Computed values

With PET-OMat-S (machine-learned potential), we obtain for YGaAl2N4 in No. 8 a bulk modulus of 148 GPa.
Calculations on MgIn2GeO6 in No. 187 with MACE-MPA-0 (machine-learned potential) yield a bulk modulus of 139 GPa.
With PBEsol, we obtain for wurtzite SiGe in P63mc a bulk modulus of 81 GPa.
Calculations on In2GaPSb2 in No. 156 (cell parameters taken from In2GaAsSb2) with PBE yield a bulk modulus of 37 GPa.
Calculations on Au in Fm-3m with PBE yield a bulk modulus of 130 GPa. Experimentally, it has a bulk modulus of 167 GPa (fcc, 298 K).
Calculations on Ta3Mn3Sn2 in No. 187 with MACE-MPA-0 (machine-learned potential) yield a bulk modulus of 107 GPa.
Calculations on Sn4C3Ge in No. 115 with PBE+D3(BJ) yield a bulk modulus of 93 GPa.
With MACE-MPA-0 (machine-learned potential), we obtain for ordered In0.4Ga0.6N in No. 160 a bulk modulus of 126 GPa.
With Stillinger-Weber (force field), we obtain for HgZn3Se2Te2 in Pmm2 a bulk modulus of 64 GPa.
Calculations on YSc2GaN4 in No. 1 with PET-OMat-S (machine-learned potential) yield a bulk modulus of 141 GPa.
With PET-OMat-S+D3(BJ) (machine-learned potential), we obtain for PbSnCl6 in R3 a bulk modulus of 12 GPa.
Calculations on Zr3Al in No. 221 with MACE-MPA-0 (machine-learned potential) yield a bulk modulus of 113 GPa.
Calculations on Cs4SnS4 in No. 215 with PBE yield a bulk modulus of 11 GPa.
With MACE-MPA-0 (machine-learned potential), we obtain for ordered Ga0.8Al0.2P in No. 82 a bulk modulus of 83 GPa.
Calculations on Ga2Al3NAs4 in I-4m2 with PET-OMat-S (machine-learned potential) yield a bulk modulus of 76 GPa.
Calculations on ordered Ga0.5Al0.5P in No. 31 with r2SCAN+D4 yield a bulk modulus of 91 GPa.
Calculations on C15 LuAl2 with PBEsol yield a bulk modulus of 88 GPa.
Calculations on In6P3As2Sb in No. 1 with MACE-MPA-0+D3(BJ) (machine-learned potential) yield a bulk modulus of 62 GPa.
Calculations on BaFe2ZrO6 in No. 146 with SevenNet-0 (machine-learned potential) yield a bulk modulus of 120 GPa.
With PBEsol, we obtain for Y3InN4 in No. 139 a bulk modulus of 168 GPa.
Calculations on cubic GeTiO3 with PBEsol yield a bulk modulus of 197 GPa.
Calculations on YScF6 in No. 164 with SevenNet-l3i5+D3(BJ) (machine-learned potential) yield a bulk modulus of 95 GPa.
With PET-OMat-S (machine-learned potential), we obtain for Cr5FeSe3Te3 in No. 156 a bulk modulus of 57 GPa.
Calculations on PbSrGe2O6 in No. 123 (cell parameters taken from BaSrGe2O6) with SevenNet-0 (machine-learned potential) yield a bulk modulus of 133 GPa.